Calculated properties

r2SCAN+U gives SrFeCr2O8 in C2/m, #12 a distance to the convex hull of 74 meV atom⁻¹ and a mass density of 3.56 g/cm^3.